According to PBE, the (010) surface of Hf2ZrTiO8 [Cmm2] (6.8 Å film) has a mean distance to the nearest neighbour of 1.960 Å, a distance between the film's outermost nuclei of 6.266 Å and a shortest distance between two atoms of 1.794 Å.
According to PBE, zinc monoarsenide (010) [No. 61] (11.0 Å thin film) has an ionization potential of 4.7 eV.